Calculated properties

Crystal, Space group, System, Functional, Remark, Result
LaIrSn3, I4mm, "(100) surface, 11.9 Å film", rVV10, -, density of states within about 0.2 eV of the Fermi level 0.409 states/eV per atom
cobalt nickel telluride CoNi2Te2, Ibam, "(010) surface plane, 10.4 Å slab", r2SCAN, -, density of states within about 0.2 eV of the Fermi level 0.689 states/eV per atom
Sc-Pd-Ag compound Sc2PdAg, P4/mmm, -, LDA, -, density of states within about 0.2 eV of the Fermi level 0.892 states/eV per atom; mean Fermi velocity 4.313 10⁵ m/s
WPd4, -, "(001) film, about 8 Å thick, with Ni for the outermost Pd", PBEsol, -, density of states within about 0.2 eV of the Fermi level 1.023 states/eV per atom
tantalum carbide Ta3C2, R-3m, -, PBEsol, -, density of states within about 0.2 eV of the Fermi level 0.291 states/eV per atom
Rh-Pd-Ga compound RhPdGa, I4mm, -, PBEsol, -, density of states within about 0.2 eV of the Fermi level 0.563 states/eV per atom; mean Fermi velocity 5.221 10⁵ m/s; shear modulus (Hill average) 72.70 GPa; Young's modulus (Hill average) 194.6 GPa; elastic constant C11 280.0 GPa; elastic constant C12 143.8 GPa
Ni3Ge2, R-3m, "(10-11) surface, 8.3 Å film", r2SCAN, -, density of states within about 0.2 eV of the Fermi level 0.618 states/eV per atom
hafnium titanium germanide HfTiGe, I4/mmm, "(001) surface plane, 7.4 Å slab", LDA, -, density of states within about 0.2 eV of the Fermi level 1.150 states/eV per atom
barium copper antimonide BaCu2Sb2, P4/nmm, "(100) surface plane, 9.3 Å slab", r²SCAN+SOC, -, density of states within about 0.2 eV of the Fermi level 0.426 states/eV per atom
Ru-Cu-Al compound Ru4CuAl5, -, "(110)-cut slab, t_film ≈ 9 Å, surface ∥ parent {310}_cubic", r2SCAN, -, density of states within about 0.2 eV of the Fermi level 0.599 states/eV per atom
SrCaAu2Ga2, P-3m1, "(11-20) surface, 4.6 Å film", rev-vdW-DF2, doubtful, density of states within about 0.2 eV of the Fermi level 0.675 states/eV per atom
Y-Pd-Cu compound Y3PdCu2, P4/mmm, "(101) surface plane, 9.8 Å slab", HISS, -, density of states within about 0.2 eV of the Fermi level 0.702 states/eV per atom
SrRuGe3, I4mm, -, vdW-DF-cx, -, density of states within about 0.2 eV of the Fermi level 0.566 states/eV per atom
Sc3GeS2, P-3m1, "(11-20) surface plane, 7.4 Å slab", HSE06, -, density of states within about 0.2 eV of the Fermi level 0.367 states/eV per atom
vanadium germanide V5Ge, Cmmm, "(100) surface plane, 8.2 Å slab", HSE06, -, density of states within about 0.2 eV of the Fermi level 0.533 states/eV per atom
yttrium gold silicide Y2AuSi2, P4/mbm, -, PBEsol, -, density of states within about 0.2 eV of the Fermi level 0.578 states/eV per atom
ZrAu2Ga, Fm-3m, "(110) surface, 9.3 Å film", HSE06, -, density of states within about 0.2 eV of the Fermi level 0.555 states/eV per atom
Mg-Ni-Sn compound MgNiSn2, Cmmm, "(100) surface plane, 6.9 Å slab", r2SCAN, doubtful, density of states within about 0.2 eV of the Fermi level 0.617 states/eV per atom
strontium lanthanum telluride Sr2LaTe3, P-3m1, "(11-20) surface plane, 9.2 Å slab", vdW-DF, -, density of states within about 0.2 eV of the Fermi level 0.394 states/eV per atom
Au-Ag-Zn compound Au8AgZn6, R-3, "(0001) surface plane, 10.6 Å slab", HSE06, -, density of states within about 0.2 eV of the Fermi level 0.246 states/eV per atom
Lu2Au2Sn, P42/mnm, "(100) surface, 11.6 Å film", r2SCAN, -, density of states within about 0.2 eV of the Fermi level 0.561 states/eV per atom
vanadium aluminum nitride V2AlN, P63/mmc, "(11-20) surface plane, 5.7 Å slab", r²SCAN+D3(BJ), -, density of states within about 0.2 eV of the Fermi level 0.847 states/eV per atom
TiGe2 (titanium digermanide), P6222, "(0001) surface plane, 11.3 Å slab", LDA, -, density of states within about 0.2 eV of the Fermi level 0.580 states/eV per atom
Rh2NiAl, Fm-3m, -, r²SCAN+SOC, -, "density of states within about 0.2 eV of the Fermi level 0.792 states/eV per atom; largest spin moment on one atom 1.061 μB; largest orbital moment on one atom, in size 0.076 μB"
magnesium scandium selenide MgSc2Se, R-3m, "(11-20) surface plane, 7.2 Å slab", r²SCAN+D3(BJ)-ATM, -, density of states within about 0.2 eV of the Fermi level 0.786 states/eV per atom
HfZr2STe5, Cm, -, rev-vdW-DF2, -, density of states within about 0.2 eV of the Fermi level 0.266 states/eV per atom
Ta-W compound TaW6, I4/mmm, "(100) surface plane, 6.3 Å slab", HSE03, -, density of states within about 0.2 eV of the Fermi level 0.669 states/eV per atom
Mg-Sn compound Mg2Sn5, P4/mbm, "(100) surface plane, 5.2 Å slab", WC, doubtful, density of states within about 0.2 eV of the Fermi level 0.579 states/eV per atom
scandium telluride Sc3Te4, C2/m, "(001) surface plane, 6.3 Å slab", r2SCAN, -, density of states within about 0.2 eV of the Fermi level 0.542 states/eV per atom
MgRh2Bi4, R-3m, "(10-11) surface, 3.9 Å film", HISS, -, density of states within about 0.2 eV of the Fermi level 0.508 states/eV per atom
Pt-Al compound Pt5Al, P-62m, "(10-10) surface plane, 8.3 Å slab", r²SCAN+SOC, -, density of states within about 0.2 eV of the Fermi level 0.976 states/eV per atom
HfTi3P2, I4mm, -, SCAN+rVV10, -, density of states within about 0.2 eV of the Fermi level 0.502 states/eV per atom